Simulation summary

r²SCAN gives NaSrCuS<sub>2</sub> (P2/c) an occupation n_3d per Cu atom of 9.7, a centre of gravity of the occupied Cu 3d states with respect to the top of the valence band of -1.52 eV, an occupation n_3p per S atom of 5.3 and a centre of gravity of the occupied S 3p states with respect to the top of the valence band of -2.06 eV. r²SCAN+rVV10 predicts that calcium hexafluoroarsenate (P-4m2) has an occupation n_4s per As atom of 0.6, a centre of gravity of the occupied As 4s states with respect to the top of the valence band of -8.32 eV, an occupation n_4p per As atom of 0.9, a centre of gravity of the occupied As 4p states with respect to the top of the valence band of -4.54 eV, an occupation n_2p per F atom of 5.5 and a centre of gravity of the occupied F 2p states with respect to the top of the valence band of -1.80 eV. r²SCAN predicts that Ag2RhV2S6 (P-1) has an occupation n_3p per S atom of 4.6 and a centre of gravity of the occupied S 3p states with respect to the top of the valence band of -3.40 eV. r²SCAN gives Ga(SH)S (Pna2<sub>1</sub>) an occupation n_4s per Ga atom of 1.0, a centre of gravity of the occupied Ga 4s states with respect to the top of the valence band of -7.35 eV, an occupation n_4p per Ga atom of 1.6, an occupation n_1s per H atom of 0.5, a centre of gravity of the occupied H 1s states with respect to the top of the valence band of -5.40 eV and an occupation n_3p per S atom of 4.6. r²SCAN+U+rVV10 predicts that FrTi<sub>2</sub>Br<sub>7</sub> (P2<sub>1</sub>/m) has an occupation n_3d per Ti atom of 2.5, a centre of gravity of the occupied Ti 3d states with respect to the top of the valence band of -1.90 eV, an occupation n_4p per Br atom of 5.4 and a centre of gravity of the occupied Br 4p states with respect to the top of the valence band of -2.35 eV. r²SCAN predicts that TiV5Cr6 (Immm) has an occupation n_3d per Ti atom of 2.9, a barycentre of the filled part of the Ti 3d band referenced to the Fermi energy of -1.78 eV, an occupation n_3d per V atom of 3.9, a barycentre of the filled part of the V 3d band referenced to the Fermi energy of -1.49 eV, an occupation n_3d per Cr atom of 5.2 and a barycentre of the filled part of the Cr 3d band referenced to the Fermi energy of -1.62 eV. r²SCAN gives Hf3Zr3RhBi2 (P-62m) an occupation n_6s per Bi atom of 1.6, a barycentre of the filled part of the Bi 6s band referenced to the Fermi energy of -11.86 eV, an occupation n_6p per Bi atom of 3.6 and a barycentre of the filled part of the Bi 6p band referenced to the Fermi energy of -3.64 eV. r²SCAN predicts that EuPtAs (I4<sub>1</sub>md) has an occupation n_5d per Eu atom of 1.6, an occupation n_4f per Eu atom of 6.8, a barycentre of the filled part of the Eu 4f band referenced to the Fermi energy of -0.29 eV, an occupation n_5d per Pt atom of 9.0, a barycentre of the filled part of the Pt 5d band referenced to the Fermi energy of -3.47 eV and an occupation n_4s per As atom of 1.5. r²SCAN predicts that La2Y5Sc2 (P-1) has an occupation n_5d per La atom of 2.7, a barycentre of the filled part of the La 5d band referenced to the Fermi energy of -1.02 eV, an occupation n_4f per La atom of 0.1, a barycentre of the filled part of the La 4f band referenced to the Fermi energy of -0.53 eV, an occupation n_4d per Y atom of 2.0 and a barycentre of the filled part of the Y 4d band referenced to the Fermi energy of -0.93 eV. r²SCAN predicts that La<sub>2</sub>CoSi (P2<sub>1</sub>/m) has an occupation n_5d per La atom of 2.2, a barycentre of the filled part of the La 5d band referenced to the Fermi energy of -1.78 eV, an occupation n_4f per La atom of 0.2, a barycentre of the filled part of the La 4f band referenced to the Fermi energy of -1.34 eV, an occupation n_3d per Co atom of 7.9 and a barycentre of the filled part of the Co 3d band referenced to the Fermi energy of -1.63 eV. r²SCAN gives LiSr<sub>2</sub>Pt<sub>4</sub>Ge<sub>3</sub> (P-4m2) an occupation n_5d per Pt atom of 9.2, a barycentre of the filled part of the Pt 5d band referenced to the Fermi energy of -3.54 eV, an occupation n_4s per Ge atom of 1.6, a barycentre of the filled part of the Ge 4s band referenced to the Fermi energy of -9.10 eV, an occupation n_4p per Ge atom of 3.1 and a barycentre of the filled part of the Ge 4p band referenced to the Fermi energy of -3.65 eV. r²SCAN predicts that barium hydroxide bromide (P6<sub>3</sub>mc) has an occupation n_4p per Br atom of 5.8 and a centre of gravity of the occupied Br 4p states with respect to the top of the valence band of -0.71 eV.